We ran HSE06 ΔSCF on r2SCAN+rVV10 geometries on a surface Hf atom (bonded to 5 O, and to C of the adsorbate; 1.8 Å below the adsorbate-free surface's top heavy atom) beside intact adsorbed CF2 on hydroxylated monoclinic HfO2(-111) surface (2.3 terminal OH/nm², 2.3 bridging OH/nm²) (coverage 0.76 per nm²) (remark: its lab check passed, but had no case like this; its calibration, in a metal, may not carry over; at best metastable, as a reacted form is lower; a bond of the surface opens; less sure for a transition metal in a compound) and found that its core-level Hf 4f7/2 binding energy (from the vacuum level of the adsorbate-free surface, calibrated to one measured line) is 21.27 eV.
When the ligand transfer F* + Htfac → tfac* + HF (tfac = trifluoroacetylacetonate), which hands tfac to a top Si atom (originally bonded to 3 O and 1 F) on α-cristobalite SiO2(101) with 4.9 F per nm² (1.63 nm² cell) is calculated with r2SCAN+rVV10 (remark: the product has a lower form), the length of the new O-Si bond in the product is 1.63 Å.